Calculated properties

crystal & space group & system & functional & remark & result \\
\hline
Ga6Au3Sr2 & No. 189 & (10-10) slab, 20.3 Å slab & PBEsol & - & near-Fermi-level density of states (DOS, window half-width ≈ 0.2 eV) 0.413 states/eV per atom \\
NiSr2H5 & No. 107 & - & r2SCAN & - & near-Fermi-level density of states (DOS, window half-width ≈ 0.2 eV) 0.246 states/eV per atom \\
GaRuZrSc & No. 99 & (110) slab, 6.9 Å slab & HSE06 & - & near-Fermi-level density of states (DOS, window half-width ≈ 0.2 eV) 0.664 states/eV per atom \\
PtIr5 & No. 65 & - & r²SCAN+SOC & - & near-Fermi-level density of states (DOS, window half-width ≈ 0.2 eV) 0.962 states/eV per atom \\
SnAu & No. 123 & (110) slab, 9.7 Å slab & WC & doubtful & near-Fermi-level density of states (DOS, window half-width ≈ 0.2 eV) 0.405 states/eV per atom \\
Ti5RuFe4 & P4/mmm & (110) surface, 4.2 Å film & r2SCAN & - & near-Fermi-level density of states (DOS, window half-width ≈ 0.2 eV) 1.157 states/eV per atom \\
L12 ytterbium trialuminide & - & - & HSE06 & - & near-Fermi-level density of states (DOS, window half-width ≈ 0.2 eV) 0.254 states/eV per atom; mean Fermi speed 9.994 10⁵ m/s \\
In4Ag2RhBa & No. 166 & (11-20) slab, 6.9 Å slab & HSE06 & - & near-Fermi-level density of states (DOS, window half-width ≈ 0.2 eV) 0.407 states/eV per atom \\
ThCr2Si2-type Ru2BaAs2 & - & (101) slab, 11.8 Å slab & rev-vdW-DF2 & - & near-Fermi-level density of states (DOS, window half-width ≈ 0.2 eV) 0.702 states/eV per atom \\
Zn4Pd5Sc & No. 123 & (101) slab, 9.3 Å slab & HISS & doubtful & near-Fermi-level density of states (DOS, window half-width ≈ 0.2 eV) 0.280 states/eV per atom \\
Co3Ni & Pmmn & (100) surface, 6.0 Å film & PBEsol & - & near-Fermi-level density of states (DOS, window half-width ≈ 0.2 eV) 0.930 states/eV per atom; degree of spin polarisation around EF -62.84 %; maximum spin magnetic moment on a single atom 1.760 Bohr magnetons \\
Al4CoRh2Ir & No. 166 & - & PBEsol & - & near-Fermi-level density of states (DOS, window half-width ≈ 0.2 eV) 0.394 states/eV per atom; isotropic shear modulus μ (Hill approximation) 108.9 GPa; VRH-averaged elastic modulus E 279.6 GPa; elastic stiffness constant C11 373.2 GPa; elastic stiffness constant C12 142.8 GPa; elastic stiffness constant C13 128.0 GPa \\